Calculated properties

CH₂C(C)C(CH₂)CH₂_ads on ruthenium (10-15) by rev-vdW-DF2 -> smallest bond length between C of the adsorbate and Ru of the surface 2.04 Å, longest C-C bond length in the adsorbate 1.49 Å